r2SCAN molecular dynamics predicts that one impact of a neutral 25 eV Xe atom on initially clean buckled-dimer Si(100)-p(2×2) with 10.2 Cl atoms added per nm² (incidence normal to the surface, impact site 0.1 Å from the uppermost Si atom, passing 1.85 Å from Cl sitting 1.0 Å above the top and 0.10 Å from Si sitting at the top, target at 0 K, depths relative to the host's topmost atom, positive down) (remark: one trajectory, not a mean) has a distance from the projectile to the nearest atom at 1.3 fs of 4.06 angstrom, a distance from the projectile to the nearest atom at 11.6 fs of 3.52 angstrom, a distance from the projectile to the nearest atom at 22.3 fs of 3.00 angstrom, a distance from the projectile to the nearest atom at 33.5 fs of 2.60 angstrom, a distance from the projectile to the nearest atom at 46 fs of 2.19 angstrom and a distance from the projectile to the nearest atom at 51.9 fs of 2.04 angstrom.
rev-vdW-DF2 predicts that the dissociation of adsorbed H2O2 into adsorbed OOH and H on Ir(111) at an EtCp precoverage of 1.9 nm⁻² (1.61 nm² surface supercell) (remark: this method missed its lab check on clean surfaces' barriers; an adsorbed state may be short-lived) has an activation energy of the reverse reaction from the separately adsorbed products of 0.44 eV.